CrTi$_2$ZrN$_4$ (P2/m) by PET-OMat-S (machine-learned potential) => formation enthalpy -1.4 eV atom⁻¹